{"compound": "L10 NiFe", "space_group": "P4/mmm", "system": "(110) slab, 7.0 Å thick film", "method": "WC", "remark": "doubtful: it includes the strain energy of another functional's geometry", "surface formation energy [J m-2]": 2.76}
{"compound": "monoclinic FeNiB2", "space_group": "C2/m", "method": "PBEsol", "a-axis lattice constant [angstrom]": 7.253, "unit-cell parameter b [angstrom]": 2.821, "c [angstrom]": 6.052}
{"compound": "monoclinic Ti5VC6", "space_group": "C2/m", "method": "PET-OMat-S (machine-learned potential)", "minimum optical phonon frequency ω_min at the Γ point (imaginary modes negative) [1/cm]": 223.1}
{"compound": "orthorhombic SnGe5", "space_group": "Imm2", "system": "(010) slab, 12.4 Å thick hydrogen-passivated film", "method": "WC", "computed smallest direct gap [eV]": 0.502}
{"compound": "orthorhombic Bi2GeO5", "space_group": "Cmc21", "system": "Sb substituting for Ge, substituted fraction x = 1/4", "method": "PBEsol", "total magnetization of the cell [Bohr magnetons]": 1, "max. atomic spin moment ms [Bohr magnetons]": 0.188}
{"compound": "B2 YIr", "space_group": "Pm-3m", "system": "(110) slab, 14.3 Å thick film", "method": "PBEsol", "surface formation energy [J m-2]": 1.62}
{"compound": "triclinic Rb2Au2ICl5", "space_group": "P1", "method": "r2SCAN", "reciprocal of the direction-averaged inverse hole effective mass [m₀]": 0.277, "formation energy referenced to the C2/m phases of RbAuI3 and RbAuCl3 [meV atom⁻¹]": -0.742}
{"compound": "wurtzite ZnSe", "space_group": "P63mc", "system": "(11-20) slab, 4.0 Å thick film", "observed": "ZnSe (F-43m): surface energy 0.6 J/m² ((110) face, fracture energy, fracture experiments)", "method": "PBEsol", "surface formation energy [J m-2]": 0.32}
{"compound": "tetragonal HfSnTe4", "space_group": "I-4", "system": "neutral Hf vacancy, 30-atom simulation cell, -1.2% equibiaxial strain parallel to (001)", "method": "PBE", "computed max. energy gap near EF [eV]": 0.228, "computed energy gap between occupied and unoccupied states [eV]": 0.228}
{"compound": "rhombohedral ScInF6", "space_group": "R-3", "system": "(10-10) slab, 8.1 Å thick film", "method": "PBEsol", "remark": "doubtful: the cells may differ in a second way, such as a distortion that only some of them made, so their differences needn't come from the stated change", "electron affinity [eV]": 5.22}
{"compound": "MoSSe", "system": "Cl substituting for Se in a sheet, dopant: Cl, 25%", "method": "PBE", "vertical height h between the lowest and highest atoms [angstrom]": 3.299, "average nearest-neighbor distance at the 3-coordinate dopant site [angstrom]": 2.536, "ΔA_atom/A_atom [%]": -1.324}
{"compound": "monoclinic YSc3AlN5", "space_group": "Cm", "system": "neutral Y antisite on the Sc site (site 1 of 3), 30-atom supercell", "method": "PBE0", "computed max. energy gap near EF [eV]": 1.949, "computed energy gap between occupied and unoccupied states [eV]": 1.949}